Compound, Case, Method, Remark, "E(+1/0) − EV, with EV of amorphous In₃GaZn₂O₈ [eV]", "E(0/-1) − EV, with EV of amorphous In₃GaZn₂O₈ [eV]"
Zn-on-Hf substitutional defect near the amorphous HfO₂/amorphous In₃GaZn₂O₈ heterointerface, "1.7 Å into the amorphous HfO2 from interface 2, at a site bonded to 6 O", r²SCAN, one site in one model; a metastable level in HSE06; involves a charge at which the stack's own anions bond to each other; the same calculation in HSE06 missed its lab check, 0.18, 0.88